First-principles data

1. silver zinc aluminum sulfide AgZn2AlS4 (I-4, #82), temperature: 300: DFT (r2SCAN) κL along c at room temperature (r2SCAN-BTE) 3.30 W/m·K, lattice thermal conductivity enhancement on isotopic purification at room temperature (r2SCAN) 1.36 %
2. Cu2Al2TeSe3 (C2, #5): DFT (r2SCAN) crystal density 4.93 g cm⁻³, decomposition energy (negative if stable) 16 meV per atom, cohesive energy of the solid 3.76 eV/atom
3. lanthanum tin oxide LaSnO (P4/nmm, #129): DFT (r2SCAN) intrinsic resistivity at 300 K 45.1 uOhm cm
4. Co-Ga compound CoGa (P2_1, #4), (201) surface: DFT (r2SCAN) surface formation energy 1.62 J/m²
5. V-Mo-Ir compound V6Mo5Ir (Immm, #71), (001) surface: DFT (r2SCAN) surface formation energy 2.94 J/m²
6. copper manganese telluride Cu4MnTe4 (I-42m, #121): DFT (PBEsol) average current spin polarisation with electron–phonon scattering alone 79 %, maximum spin polarization of the phonon-limited current over all directions 80 %, magnitude of the mean phonon-limited current spin polarization 79 %, phonon contribution to the resistivity at room temperature along the best-conducting axis 56.28 uOhm cm
7. LiSiS2 (P2/c): r2SCAN+rVV10 ΔHf -0.98 eV/atom
8. InAsO3 (R3m): DFT (r2SCAN) incompressibility 89 GPa
9. Li7NbO6 (P1): hybrid DFT (HSE06) cell volume per atom 8.9 Å3/atom
10. Cu2ZnO4 (I41/amd): r2SCAN+U incompressibility 99 GPa
11. Zn2TeS (P-4m2, #115): harmonic phonons in HSE06 (as a correction to r2SCAN's) first moment of the normalized HSE06 phonon DOS 162 1/cm, HSE06 zero-point energy 30.1 meV per atom, minimum HSE06 phonon frequency at q-points that double the primitive cell (imaginary shown as negative) 48.1 1/cm, maximum phonon frequency (HSE06) 299 1/cm
12. niobium oxide Nb2O5 (C2, #5): a fit to the RPA's screening (on r2SCAN's bands) inverse screening length 1.44 Å⁻¹